Simulation summary

Within rev-vdW-DF2, an atomically thin sheet of GeBi2Te4 (parallel-stacked bilayer, Te on top of Te) is found to have an IP of 5.27 eV. Within HSE06@PBE, an atomically thin sheet of ZrSSe (bilayer, 180° twist, S on top of S) is found to have an IP of 6.22 eV. Within DFT-LDA, an atomically thin sheet of GaSe (bilayer, 180° twist, Se on top of Se) is found to have an IP of 5.57 eV. An atomically thin sheet of GaS (bilayer, parallel stacking, S over Ga) was studied in vdW-DF-cx, where its IP equals 6.06 eV. An atomically thin sheet of MoTe2 (parallel-stacked bilayer, Te on top of Te) was studied in DFT-LDA, where its IP equals 5.13 eV. Within HSE03, an atomically thin sheet of SbNbC2 (bilayer, 180° twist, Sb on top of Sb) (remark: doubtful) is found to have an IP of 5.95 eV. An atomically thin sheet of GeScSbSe4 (bilayer, 180° twist, Se on top of Se) was studied in r2SCAN meta-GGA (remark: doubtful), where its IP equals 5.06 eV. Within LDA+U, an atomically thin sheet of CoO2 (bilayer, parallel stacking, O over Co) is found to have an IP of 8.56 eV. An atomically thin sheet of WSeTe was studied in vdW-DF-C09 (remark: doubtful), where its IP equals 5.51 eV. Within r2SCAN meta-GGA, an atomically thin sheet of MnS2 (bilayer, 180° twist, S on top of S) is found to have an IP of 5.76 eV. An atomically thin sheet of Bi2Te2S (bilayer, 180° twist, Te on top of Te) was studied in HSE06@PBE, where its IP equals 5.54 eV. Within DFT (PBE), an atomically thin sheet of PtS2 (bilayer, parallel stacking, S over Pt) is found to have an IP of 5.87 eV. An atomically thin sheet of BiSbTe3 (bilayer, 180° twist, Te on top of Te) was studied in PBE+D3 (remark: doubtful), where its IP equals 4.99 eV. Within PBE+D3, an atomically thin sheet of Sb2SeTe2 (bilayer, parallel stacking, Se over Sb) (remark: doubtful) is found to have an IP of 4.22 eV. An atomically thin sheet of GeSb2Se4 was studied in HSEsol (remark: doubtful), where its IP equals 5.16 eV. An atomically thin sheet of SnZnTe2 (bilayer, 180° twist, Te on top of Te) was studied in r2SCAN+D3(BJ) (remark: doubtful), where its IP equals 5.89 eV. Within HSE06@PBE, an atomically thin sheet of InGaSeTe (bilayer, parallel stacking, Se over Te) (remark: doubtful) is found to have an IP of 5.27 eV. Within PBE+D3, an atomically thin sheet of InTe (parallel-stacked bilayer, Te on top of Te) is found to have an IP of 5.19 eV. An atomically thin sheet of PtSSe (bilayer, 180° twist, Se on top of Se) was studied in DFT-LDA (remark: doubtful), where its IP equals 6.04 eV. Within rev-vdW-DF2, an atomically thin sheet of GeSb2STe3 (remark: doubtful) is found to have an IP of 4.68 eV. Within r2SCAN meta-GGA, an atomically thin sheet of HfSe2 is found to have an IP of 5.81 eV. A sheet of Al2TeSe (two layers, parallel, Se over Al) was studied in DFT-LDA (remark: doubtful), where its IP equals 5.10 eV. A sheet of CdI2 (two layers, parallel, I over a deeper I) was studied in DFT (PBE), where its IP equals 6.25 eV. An atomically thin sheet of WSTe (double layer, interlayer rotation 180°, S at the Te top site) was studied in DFT-LDA (remark: doubtful), where its IP equals 3.42 eV.